Simulation summary

Q: What does r²SCAN+rVV10 give for a surface As atom (bonded to 3 Ga, and to Si of the adsorbate; 0.4 Å below the adsorbate-free surface's top heavy atom) beside reacted SiHCl3 (split into Cl2HSi (on As) and Cl (on Ga)) on clean GaAs(110) (surface coverage 0.74 nm⁻²) (remark: other products may be lower)?
A: The shortest As–Ga bond is 2.45 Å, the distance from As to its farthest bonded Ga neighbor is 2.56 Å and the length of the As-Si bond to the adsorbed species is 2.32 Å.